Calculated properties

ordered Hg₀.₂₅Zn₀.₇₅S (Pm), pressurized to 4.5 GPa / PBEsol (remark: without LO-TO splitting) / maximum zone-center phonon frequency (no LO-TO splitting) 368 cm^-1
Al₂W₃Hf₃C₄ (P3m1) / SevenNet-l3i5 (machine-learned potential) (remark: without LO-TO splitting) / maximum zone-center phonon frequency (no LO-TO splitting) 630 cm^-1